{"formula": "clean copper (111) surface", "case": "reaction Ta(NMe2)5 → C10H29N5Ta* + H* (by C-H scission; Ta(NMe2)5 = pentakis(dimethylamido)tantalum) at a full inhibitor layer of aniline (bound by aniline → C6H6N* + ½ H2; 5.4 per nm²), less one molecule per cell,, 10 Pa gas pressure, 1.48 nm² cell", "xc": "transition-state theory on rev-vdW-DF2//r2SCAN+rVV10", "remark": "not checked against measurements; from a constrained structure, not a true saddle; with estimated vibrations", "base-10 logarithm of the unimolecular rate constant from the adsorbed state in s⁻¹ at 250 °C": -21.0}
{"formula": "bare Ru(0001)", "case": "tris(tert-butoxy)(hydroxy)silane adsorbed on a full inhibitor layer of butanethiol (bound by BuSH → C4H9S* + ½ H2; 5.7 per nm²), 1.57 nm² cell, gas at 10 Pa", "xc": "transition-state theory on r2SCAN+rVV10", "remark": "not checked against measurements; with estimated vibrations", "log10(equilibrium coverage) of the molecularly adsorbed species at 250 °C, as a fraction of sites and with reactions neglected": -9.4}
{"formula": "clean tungsten (110) surface", "case": "reaction C4H4N* + H2 → pyrrole + H* at a full inhibitor layer of pyrrole (bound by pyrrole → C4H4N* + ½ H2; 4.7 per nm²), 10 Pa gas pressure, 1.48 nm² cell", "xc": "transition-state theory on optB88-vdW//r2SCAN+rVV10", "remark": "r2SCAN+rVV10 missed its lab check on layers' densities and losses; a barrierless path may exist; a lower path may exist; the saddle may be that of another motion", "Arrhenius activation energy at 250 °C, relative to the adsorbed state [eV]": 1.08, "base-10 logarithm of the unimolecular rate constant from the adsorbed state in s⁻¹ at 250 °C": 3.4, "lg(k_rev/s⁻¹), T = 250 °C": -4.0, "log10 of the reactive sticking probability at 250 °C": -12.2}
{"formula": "methylated a-SiO2 (SiOCH model) with 2.8 Si-CH3 and 1.4 OH per nm²", "case": "reaction O-H* + Ru(EtCp)2 → O-Ru(EtCp)* + EtCpH (Ru(EtCp)2 = bis(ethylcyclopentadienyl)ruthenium) at a full inhibitor layer of (3-aminopropyl)triethoxysilane (bound by APTES + H* → SiC7H18NO2* + C2H6O; 0.7 per nm²), 10 Pa gas pressure, 1.45 nm² cell", "xc": "transition-state theory on rev-vdW-DF2//r2SCAN+rVV10", "remark": "not checked against measurements; one patch of a glass that a learned potential made; the slab may have a lower form; with estimated vibrations", "base-10 logarithm of the unimolecular rate constant from the adsorbed state in s⁻¹ at 250 °C": -11.8}